Computed values

Sr4Ga6O12S in I-43m by mTASK => median energy of the optical transitions 12.53 eV
rhombohedral InO6Sc3 in No. 146, lattice fixed to that of Sc3VO6 by r²SCAN => median energy of the optical transitions 8.879 eV
Ba2ZnWO6 in Fm-3m by GGA-PBEsol => median energy of the optical transitions 7.632 eV
Ba2CuInO3S in P4/nmm, +4.5% shear strain between [110] and [001] by r²SCAN => median energy of the optical transitions 6.769 eV, shear stress 2.041 GPa
tetragonal ordered W0.75Mo0.25O3 in No. 107, ε_[100] = +2.4%, uniaxial by GGA-PBEsol => median energy of the optical transitions 3.977 eV, energy relative to the unstrained cell 11.26 meV/atom, uniaxial stress, positive in tension 10.90 GPa
tetragonal CrO8SiY2 in No. 82 by r²SCAN => median energy of the optical transitions 4.985 eV
trigonal CaSn2Te3 in No. 164 by rSCAN => median energy of the optical transitions 2.707 eV
cubic silver tetracyanoborate (AgBC4N4) in No. 215, (001) biaxial strain, ε = -0.8% by r2SCAN+rVV10 => median energy of the optical transitions 8.269 eV
monoclinic ordered Hf2Zr0.5Ti0.5N2O3 in No. 8, at 6 GPa by GGA-PBEsol => median energy of the optical transitions 6.619 eV
Nb2S5 in Pnma by GGA-PBEsol => median energy of the optical transitions 2.724 eV
orthorhombic lithium pertechnetate (LiTcO4) in No. 63 by mTASK => median energy of the optical transitions 8.053 eV
monoclinic Ag3P11 in No. 8, (100) biaxial strain, ε = +1% by r²SCAN => median energy of the optical transitions 4.205 eV, energy relative to the unstrained cell 1.445 meV/atom, mean in-plane stress, positive in tension 1.166 GPa
rhombohedral O12Tl6W in No. 148 by GGA-PBEsol => median energy of the optical transitions 3.824 eV
hexagonal nitrogen (N) in No. 194 by r2SCAN+rVV10 => median energy of the optical transitions 12.12 eV
cubic FRb3S in No. 221 by r²SCAN => median energy of the optical transitions 6.401 eV
Mg2SnSiN4 in I-42m, +0.5% uniaxial strain along [001] by GGA-PBEsol => median energy of the optical transitions 6.758 eV, energy relative to the unstrained cell 0.139 meV/atom, uniaxial stress, positive in tension 0.828 GPa
monoclinic As2In2ORb2 in No. 12 by GGA-PBEsol => median energy of the optical transitions 3.562 eV
Ta2O5 in C2/m by HSE06+BSE => median energy of the optical transitions 7.010 eV
monoclinic Cd5S7Sn2 in No. 12, at 2 GPa by r²SCAN => median energy of the optical transitions 3.460 eV
orthorhombic ordered KLi2Sb0.5As0.5 in No. 25 by r²SCAN => median energy of the optical transitions 4.010 eV
tetragonal Br6K2LiSc in No. 124 by r²SCAN => median energy of the optical transitions 8.422 eV, energy relative to the I4/m order 32.41 meV/atom
tetragonal CuFSeSr in No. 129, (001) biaxial strain, ε = -1.5% by GGA-PBEsol => median energy of the optical transitions 5.188 eV, energy relative to the unstrained cell 2.971 meV/atom, mean in-plane stress, positive in tension -1.658 GPa
tetragonal silicon (Si) in No. 136 by GGA-PBEsol => median energy of the optical transitions 3.697 eV, energy relative to the P43212 structure 3.98 meV/atom
magnesium metasilicate post-perovskite in No. 63, at 4.5 GPa by LAK => median energy of the optical transitions 15.02 eV